Simulation summary

Calculations on randomly placed Cu atoms on Al sites in CuAl (C2/m) (3.0 per 100 lattice sites, or 6% of the Al sites) with r2SCAN on PBEsol geometries yield a rough share of the projected density of states at the Fermi level (on Al) of 24 % and a rough share of the projected density of states at the Fermi level (on Cu) of 76 %. With RPBE, we obtain for NO on an initially clean (110) surface of RuAl (coverage 1.00 per nm², reacted: split into N (on Al and Ru) and O (on Al and Ru), 1 N-O bond opened) (remark: the same calculation in r2SCAN+rVV10 missed its lab check; other products may be lower) a reactive adsorption energy from the gas (negative if exothermic) of -4.03 eV.